Calculated properties

subsurface interstitial O under the Co/Si-terminated CoSi(100) surface, 1.3 O atoms/nm², most stable site 2.15 to 4.3 Å deep | rev-vdW-DF2 (remark: this method missed its lab check on pure metals; the clean slab may be magnetic) | absorption energy (O taken from gaseous H2O minus H2, negative if exothermic) 2.83 eV
amorphous In-Ga-Zn oxide (In:Ga:Zn = 1:1:2), O atom (neighbours Ga at 1.89 Å (which has 4 O), Zn at 1.98 Å (4 O), In at 2.03 Å (4 O)), defect-free, quenched sample 4, 1 eV broadening, energy scale calibrated to ZnO's measured peak | r2SCAN with half a core hole (remark: not checked against measurements; a learned potential made the glass) | peak cross-section of the O K-edge absorption (1st of 4 peaks) 1.31 Mb | peak cross-section of the O K-edge absorption (2nd of 4 peaks) 1.15 Mb | peak cross-section of the O K-edge absorption (3rd of 4 peaks) 0.45 Mb | peak cross-section of the O K-edge absorption (4th of 4 peaks) 0.50 Mb
amorphous Ta2O5 surface with an OH density of 4.7 nm⁻², inhibitor layer of butanethiol (bound by BuSH + OH* → C4H9S* + H2O), 1.27 nm² supercell, coverage of 0.8 molecules/nm² | r2SCAN+rVV10 (remark: one patch of a glass that a learned potential made; the slab has a lower form) | highest occupied level of the slab (relative to vacuum) -5.38 eV | lowest unoccupied level of the slab (relative to vacuum) -3.01 eV
Al2Lu [No. 227], Al antisite on the Lu site (AlLu) | DFT-r2SCAN | relaxation volume (192-site supercell) -6.0 Å³ | distance from the defect atom to the nearest Al atom 3.22 Å | Bader charge of the Al defect atom -0.04 e
amorphous oxide with a metal composition of In:Ga:Zn = 2:2:1, O atom (bonded to 1 In and 2 Ga at 1.86 to 2.20 Å), quenched structure 3, no defects | LAK on r2SCAN geometries (remark: such values missed their lab check; a learned potential made the glass) | quadrupole coupling C_Q of ¹⁷O 5.41 MHz
non-crystalline InGaZnO4, nearest metal to an H on metal at an O vacancy holding two H (charge 0) | HSE06 ΔSCF on r2SCAN geometries (remark: not checked against measurements; a learned potential made the glass; some sites aren't minima in HSE06; some sites include a lasting rearrangement of the glass) | core-level Zn 2p binding-energy shift (relative to its element's mean in the defect-free film, mean over 14 sites where that is Zn) 0.15 eV | core-level Zn 2p binding-energy shift (relative to its element's mean in the defect-free film, lowest of 14 sites where that is Zn) -0.48 eV | core-level Zn 2p binding-energy shift (relative to its element's mean in the defect-free film, highest of 14 sites where that is Zn) 0.67 eV | scatter (1σ) of the core-level Zn 2p binding-energy shift (over 14 sites where that is Zn) 0.32 eV | core-level Zn 2p binding-energy shift (relative to its element's mean in the defect-free film, mean over the 8 sites where it's bonded to 3 O and 1 H) 0.23 eV | core-level Zn 2p binding-energy shift (relative to its element's mean in the defect-free film, mean over the 3 sites where it's bonded to 4 O and 1 H) -0.31 eV
gaseous RuS3, name: ruthenium trisulfide | B2GP-PLYP-D3(BJ)//ωB97X-D3(BJ) (remark: not checked against measurements; spin-contaminated) | vertical ionization energy 9.66 eV | vertical electron affinity 2.19 eV
the reaction TiHF* → TiF* + H* on N/Ti-terminated TiN(100) | optB88-vdW//rev-vdW-DF2 (remark: this method puts whole depositions too far uphill) | reaction energy (each species adsorbed separately) 1.28 eV
amorphous HfO2 surface with an OH density of 6.7 nm⁻², reaction Hf(NMe2)4 → HfC8H24N4(H)* (in which the surface's O-H bond parts, with what it took from the surface in brackets; Hf(NMe2)4 = tetrakis(dimethylamido)hafnium) at a full inhibitor layer of butylphosphonic acid (bound by BuPO3H2 + OH* → PC4H10O3* + H2O; 3.3 per nm²), less one molecule per cell,, 1.19 nm² periodic slab, gas held at 10 Pa | transition-state theory on r2SCAN+rVV10 (remark: not checked against measurements; from a constrained structure, not a true saddle; one patch of a glass that a learned potential made; the product can fall back, so it assumes a further step that takes 1 s; with estimated vibrations) | log10 of the net rate per site in s⁻¹, ignoring competing reactions (150 °C) -1.8 | log10 of the net rate per site in s⁻¹, ignoring competing reactions (250 °C) -5.4 | log10 of the net rate per site in s⁻¹, ignoring competing reactions (350 °C) -7.9
ligand-exchange pathway from AlF3 + SiH2I2 to AlF2I + SiH2FI in the gas phase | ωB97M-V//ωB97X-D3(BJ) (remark: not checked against measurements) | reaction enthalpy at 298 K -20.3 kJ/mol | Gibbs energy of reaction at 100 °C and 1 bar -26.8 kJ/mol | Gibbs energy of reaction at 200 °C and 1 bar -28.7 kJ/mol | Gibbs energy of reaction at 300 °C and 1 bar -30.6 kJ/mol | Gibbs energy of reaction at 400 °C and 1 bar -32.5 kJ/mol
TaSi2 [No. 180], randomly placed Si vacancies, 9% of Si sites, equivalent to 5.8 per 100 total lattice sites | DFT-PBEsol | density of states at the Fermi level 0.34 states/(eV atom)
rearranged form of amorphous SiO2 with OH, then modified (added HF: 0.7 per nm²), recoil ejection of F from the surface, fluorine at a depth of 1.47 Å from the slab's highest atom, attached through 1 F–Si bond, recoiling perpendicularly outward, 0 K, 1.45 nm² cell | DFT-r2SCAN (remark: not checked against measurements; a learned potential made the glass) | frozen-atom removal energy (to take neutral F far away with every atom frozen) 7.09 eV